Simulation summary

When the neutral S self-interstitial in AlCr₃Mn₂S₈ (R3̄m) (28-atom cell, from the pure elements) is calculated with PBEsol, the defect formation energy is 1.61 eV.
When a neutral Zr vacancy (next to 4 P) in Zr4GeP2 (P21/m) (28-atom cell, from the pure elements) is calculated with PET-OMAD-S (machine-learned potential), the defect formation energy is 3.69 eV.
We ran r2SCAN on a neutral Ga vacancy (site 4 of 4) in Ga7As6Sb (I-4m2) (28-atom cell, from the pure elements) and found that its defect formation energy is 3.77 eV.
When the neutral In vacancy (site 3 of 5) in GaIn₅P₆ (Cm) (36-atom cell, from the pure elements) is calculated with PBEsol+D3(BJ) (remark: doubtful: it includes the strain energy of another functional's geometry), the defect formation energy is 4.65 eV.
We ran r2SCAN+SOC on the neutral Si self-interstitial in Ge₅Si₃ (Amm2) (48-atom cell, Ge-rich) (remark: doubtful: it includes the strain energy of another functional's geometry) and found that its defect formation energy is 4.03 eV.
When the neutral Ga vacancy (4-fold site) in Ga₃Zn₈Sr₃ (C2/m) (28-atom cell, from the pure elements) is calculated with WC (remark: doubtful: it includes the strain energy of another functional's geometry), the defect formation energy is 1.93 eV.
We ran r2SCAN on the neutral Ag vacancy (next to 5 Ag and 7 Cu) in Cu₄Ag₃ (P1) (35-atom cell, Cu-rich) and found that its defect formation energy is 1.20 eV.
When the neutral Sc vacancy (site 1 of 3) in InSc₃Y₂N₆ (Pm) (24-atom cell, from the pure elements) is calculated with PET-OMat-S (machine-learned potential), the defect formation energy is 8.38 eV.
We ran r2SCAN+D3(BJ)-ATM on the neutral P self-interstitial in In₆PAs₃Sb₂ (P4̄m2) (24-atom cell, from the pure elements) and found that its defect formation energy is 2.28 eV.
When the neutral Au vacancy (site 1 of 2) in GaAuTe₂ (P1) (32-atom cell, from the pure elements) is calculated with BLYP (remark: doubtful: it includes the strain energy of another functional's geometry), the defect formation energy is 0.20 eV.
When the neutral Si vacancy in Ba₃SiO (Imma) (30-atom cell, from the pure elements) is calculated with PBEsol (remark: doubtful), the defect formation energy is 2.03 eV.
When neutral Al on the Mn site in Al₈Mn₄Ca (I4/mmm) (26-atom cell, from the pure elements) is calculated with HSE06 (remark: not the ground state; doubtful: it includes the strain energy of another functional's geometry), the defect formation energy is -1.47 eV.
We ran r2SCAN on the neutral Ag self-interstitial in Ag₅PS₄Cl₂ (Cm) (36-atom cell, from the pure elements) and found that its defect formation energy is 1.84 eV.
When neutral Ni on the Pt site in Ni₂PdPtSi₂ (P4mm) (24-atom cell, from the pure elements) is calculated with LAK (remark: doubtful: it includes the strain energy of another functional's geometry), the defect formation energy is 0.75 eV.
We ran r2SCAN+rVV10 on the neutral F vacancy in HfMnF₆ (Fm3̄m) (32-atom cell, from the pure elements) (remark: doubtful: it includes the strain energy of another functional's geometry) and found that its defect formation energy is 6.66 eV.
We ran HSE06 on neutral Te on the Se site in Hg₃MgSe₂Te₂ (Cmm2) (32-atom cell, from the pure elements) (remark: doubtful: it includes the strain energy of another functional's geometry) and found that its defect formation energy is 0.23 eV.